Calculated properties

Calculations on the gas-phase ion-pair formation e⁻ + TeH(NMe2) → TeH⁻ + NMe2⁺ (rearranged) + e⁻ with CCSD(T)//ωB97X-D3(BJ) (remark: not checked against measurements) yield a 0 K thermochemical limit for the reaction of 5.43 eV.

With ωB97M-V//ωB97X-D3(BJ), we obtain for the gas-phase ion-pair formation e⁻ + TiF3(NMe2) → TiF3⁻ + NMe2⁺ (rearranged) + e⁻ (remark: not checked against measurements; unsure, as CCSD(T) disagrees) a 0 K thermochemical limit for the reaction of 7.71 eV.

With B2GP-PLYP-D3(BJ)//ωB97X-D3(BJ), we obtain for electron-induced charge-separating dissociation of the isolated MoCl5(THF) complex into MoCl5⁻ and THF⁺, with the electron scattered (thf: tetrahydrofuran) (remark: not checked against measurements) a 0 K thermochemical limit for the reaction of 6.32 eV.

With r2SCAN-D4//ωB97X-D3(BJ), we obtain for the gas-phase dissociative ionization e⁻ + Y(NMe2)2(OH) → Y(NMe2)(OH) + NMe2⁺ (rearranged) + 2 e⁻ (remark: not checked against measurements) a 0 K thermochemical limit for the reaction of 9.24 eV.

With PBE0-D3(BJ)//ωB97X-D3(BJ), we obtain for the gas-phase dissociative ionization e⁻ + CoH(iPr-amd) → CoH⁺ + iPr-amd + 2 e⁻ (iPr-amd: N,N'-diisopropylacetamidinato) (remark: not checked against measurements) a 0 K thermochemical limit for the reaction of 11.52 eV.

Calculations on the gas-phase dissociative electron attachment e⁻ + BMe2(OSiMe3) → BMe2⁻ + OSiMe3 with CCSD(T)//ωB97X-D3(BJ) (remark: not checked against measurements) yield a 0 K thermochemical limit for the reaction of 6.34 eV.

Calculations on the gas-phase ion-pair formation e⁻ + Pt(OH)(Me-amd) → Pt(Me-amd)⁺ + OH⁻ + e⁻ (Me-amd: N,N'-dimethylacetamidinato) with r2SCAN-D4//ωB97X-D3(BJ) (remark: not checked against measurements) yield a 0 K thermochemical limit for the reaction of 8.85 eV.

Calculations on the gas-phase dissociative electron attachment e⁻ + Sc(NH2)(NEtMe)2 → Sc(NEtMe)2 + NH2⁻ with B2GP-PLYP-D3(BJ)//ωB97X-D3(BJ) (remark: not checked against measurements) yield a 0 K thermochemical limit for the reaction of 3.68 eV.

Calculations on the gas-phase dissociative ionization e⁻ + SnHEt3 → SnEt3 + H⁺ + 2 e⁻ with CCSD(T)//ωB97X-D3(BJ) (remark: not checked against measurements) yield a 0 K thermochemical limit for the reaction of 16.83 eV.

With PBE0-D3(BJ)//ωB97X-D3(BJ), we obtain for NbCl5⁻ formation by DEA to NbCl5(py) with loss of pyridine in the gas phase (py: pyridine) (remark: not checked against measurements) a 0 K thermochemical limit for the reaction of -2.04 eV.

With r2SCAN-D4//ωB97X-D3(BJ), we obtain for the gas-phase ion-pair formation e⁻ + WCl5(NMe3) → WCl4(NMe3)⁺ + Cl⁻ + e⁻ (remark: not checked against measurements) a 0 K thermochemical limit for the reaction of 6.36 eV.

With ωB97M-V//ωB97X-D3(BJ), we obtain for the gas-phase dissociative ionization e⁻ + NbF5(NHMe2) → NbF4(NHMe2)⁺ + F + 2 e⁻ (remark: not checked against measurements) a 0 K thermochemical limit for the reaction of 12.39 eV.